lutetium tantalum selenide (LuTaSe4) (#13) (-2% uniaxial strain along [010]) was studied in HSE06 hybrid DFT, where its calculated band gap equals 1.2 eV.

GaZnMgAgS4 (#82) was studied in DFT (PBEsol), where its energy of formation equals -0.8 eV per atom.